First-principles data

Task: estimate the DFT-r2SCAN result for Ba2Ag5BiSe5S (space group Cm).
Answer: atomic volume 25.9 Å3/atom

Q: What does MACE-MPA-0 (machine-learned potential) give for Hf$_{3}$TiIn (space group No. 44) (under uniaxial strain of +3% in the [100] direction, other dimensions fixed)?
A: The E$_{strain}$ is 7.912 meV per atom and the applied uniaxial stress (σ > 0 for tension) is 3.733 GPa.